Computed values

MACE-MPA-0 (machine-learned potential) predicts that Zr2Pt2SnSi (space group R3m) has a bulk modulus of 155 GPa.